Computed values

According to PBEsol, Sr6AlFeO2 (space group Fm-3m) has a volume per atom of 26.2 Å³/atom. According to HSE06, Tl2SBr2Cl4 (space group No. 139) has a highest Γ-point phonon frequency of the simulation cell of 336.9 cm⁻¹. According to MS2, ZrNiSi (space group I4/mmm) has a DOS near EF (about ±0.2 eV) of 0.686 states/eV per atom. According to HSE06, CuGd3O6 (space group No. 2) has a max. atomic spin moment ms of 6.927 Bohr magnetons. According to B3PW91, GaIn2PSb2 (space group No. 115) has a calculated Eg of 0.65 eV. According to SCAN+rVV10, SiS2 (space group No. 33) has a calculated Eg of 3.52 eV. At the r2SCAN level, Sr2AgZn (space group Amm2) shows a lowest Γ-point phonon frequency excluding acoustic modes (imaginary reported as negative) of 84.15 cm⁻¹. At the PBEsol level, NbTiLa2Ge2 (space group No. 115) ((001) biaxial strain, ε = -1%) (remark: without LO-TO splitting) shows a top zone-centre optical mode of 274 cm⁻¹. At the optB88-vdW level, WGeSi (space group No. 189) (lattice parameters set to RuGeSi values) shows a calculated Eg of 0.00 eV. According to HSE06, Ga2Zn2YSr (space group No. 164) has a lowest Γ-point phonon frequency excluding acoustic modes (imaginary reported as negative) of 84.21 cm⁻¹. According to optB86b-vdW, TaFeNiAl (space group I-4m2) has a net magnetic moment μ of 0.27 μ_B/atom. According to BLYP, AgGaSTe (space group Cc) has a heat of formation of -0.42 eV per atom.